formula & space group & functional & remark & highest optical phonon frequency at Γ [cm^-1] \\
\hline
Au3Sn2 & Fdd2 & PET-OMat-S (machine-learned potential) & without LO-TO splitting & 122 \\
Hf2Nb3C2N3 & C2/m & PET-OMAD-S (machine-learned potential) & without LO-TO splitting & 658 \\
Ti$_3$Ru$_2$Au & P4/mmm & PET-OMat-S (machine-learned potential) & without LO-TO splitting & 308 \\
MnFeAs & F$\bar{4}$3m & r2SCAN & doubtful; without LO-TO splitting & 265 \\
Hf$_2$ZrO & Pnna & PBEsol & without LO-TO splitting & 428 \\
In4AlP5 & I-4m2 & PET-OMAD-S (machine-learned potential) & without LO-TO splitting & 407 \\
SrSc$_4$Ni$_5$ & P4/mmm & PBEsol & without LO-TO splitting & 303 \\
Ga$_6$P$_5$Sb & Cm & PBEsol & without LO-TO splitting & 438 \\
Na2LiRhH6 & Fm-3m & PBEsol & without LO-TO splitting & 1993 \\
Pt3Ni5 & R3m & MEAM (force field) & without LO-TO splitting & 296 \\
TiVC$_2$ & P6$_3$/mmc & PBEsol & without LO-TO splitting & 677 \\
BiSb2Te4 & R-3m & rVV10 & without LO-TO splitting & 127 \\
Ba$_3$Cu$_4$Sb$_4$ & C2/m & PBEsol & without LO-TO splitting & 207 \\
Pt$_3$Cu$_4$ & I4/mmm & PET-OMat-S (machine-learned potential) & without LO-TO splitting & 234 \\
TiMo8 & C2/m & MACE-MPA-0 (machine-learned potential) & without LO-TO splitting & 269 \\
Ba$_2$Mg$_6$Sn$_3$ & P$\bar{6}$2m & SevenNet-l3i5 (machine-learned potential) & without LO-TO splitting & 232 \\